First-principles data

perovskite-type SrZrO<sub>3</sub> co-doped on the Sr sublattice with 1 Bi and 1 Li per 8 formula units, most stable configuration found, fully relaxed, Pm symmetry, pseudocubic a ≤ b ≤ c, clamped single-domain values at 0 K
functional: LDA
remark: the same calculation in r2SCAN+rVV10 missed its lab check; the cell is polar, so this may be a frozen ferroelectric's response
lowest eigenvalue of ε(0): 31.3
middle principal value of the diagonalised static permittivity tensor: 33.6
maximum principal static relative permittivity: 40.9

monoclinic HfO<sub>2</sub>, Sn<sub>Hf</sub>-Al<sub>Hf</sub> pair, charge 0, spin 1/2, about C1 symmetry, nucleus: Al with 6 O at 1.85 to 2.11 Å, part of the defect, 2.11 Å from the atom with the most spin
functional: HSE06
remark: a lower, rearranged state exists; the isotropic part lacks core polarization
²⁷Al principal hyperfine constant A<sub>ii</sub> (smallest in magnitude): -13.1 MHz
intermediate-magnitude principal component of A(²⁷Al): -15.7 MHz
largest-magnitude principal value of the ²⁷Al hyperfine tensor: -15.7 MHz

a free-standing (101) film of 8 cation layers cut from monoclinic (P21/c) Hf0.5Zr0.5O2, Hf and Zr in alternate planes, with 2 H2O taken up on each face per 41 Å² cell
functional: r²SCAN+rVV10
remark: not checked against measurements
tensile surface stress along the 5.21 Å in-plane lattice vector (compression negative): 1.08 N/m
in-plane surface stress normal to the 5.21 Å lattice vector (positive = tensile): -0.66 N/m
abs. shear surface stress (along the 5.21 Å cell axis): 0.02 N/m

Re at the Σ5 (310)[001] symmetric tilt grain boundary in fcc Cu, one solute atom per 0.81 nm²
functional: r2SCAN
remark: not checked against measurements
energy change on moving the solute from a substitutional site in bulk Cu to its most stable site on either fracture surface: -0.31 eV